Simulation summary

At the r2SCAN+D3(BJ) level, ordered W0.5Mo0.5S2 (Pmma) shows an energy per atom referenced to the P-6m2-ordered phase with 0% unlike pairs of -2.490 meV atom⁻¹.